Computed values

Within DFT-r2SCAN, a neutral H interstitial (H<sub>i</sub>) in RbBeCl<sub>3</sub> (C2/m) (supercell of 30 atoms) is found to have a net spin magnetisation per cell of 1 Bohr magnetons and a maximum local spin moment of 0.734 Bohr magnetons.
A Br-for-O substitution (Br<sub>O</sub>) in gamma-Mg<sub>2</sub>GeO<sub>4</sub> (substituted fraction x = 1/32) was studied in DFT (LDA), where its net spin magnetisation per cell equals 0.925 Bohr magnetons and its maximum local spin moment equals 0.232 Bohr magnetons.
Within DFT-HSE06, a neutral missing Ge atom (v<sub>Ge</sub>) (next to 3 Ge and 1 Si) in Ge<sub>2</sub>Si (P-3m1) (supercell of 24 atoms) (remark: doubtful) is found to have a net spin magnetisation per cell of 0.500 Bohr magnetons and a maximum local spin moment of 0.164 Bohr magnetons.
Within DFT-r2SCAN, a N-for-O substitution (N<sub>O</sub>) (next to 1 Fe and 3 Ti) in FeTi<sub>2</sub>O<sub>5</sub> (Cmcm) (substituted fraction x = 1/30) is found to have a net spin magnetisation per cell of 25 Bohr magnetons and a maximum local spin moment of 3.676 Bohr magnetons.